compound, symmetry, system, functional, remark, result
cubic IrIn4, Im-3m, fixed CoIn4 cell, hybrid DFT (HSE06), -, average DOS within approximately ±0.2 eV of the Fermi level 0.646 states/eV per atom
L12 PtNi3, -, under +1.2% shear between [110] and [001], DFT (LDA), -, average DOS within approximately ±0.2 eV of the Fermi level 1.658 states/eV per atom; ⟨v_F⟩ 2.531 10⁵ m/s; spin polarisation in the vicinity of the Fermi level -55.58 %; maximum site-projected spin moment 0.626 μB; E(ε) − E(0) 0.911 meV atom⁻¹; stress in shear 1.945 GPa
trigonal PdNi2, P-3m1, -, DFT-PBEsol, -, lattice parameter along the a axis 2.598 angstrom; c lattice constant 6.158 angstrom; ρ_calc 10.33 g/cc; average nearest-neighbor distance 2.475 angstrom; shortest Ni nearest-neighbour distance 2.414 angstrom; d_max from Ni to its first coordination shell 2.608 angstrom
orthorhombic FePtNiSi3, Pmm2, -, PET-OMat-S (machine-learned potential), without LO-TO splitting, top zone-centre optical mode 382 cm^-1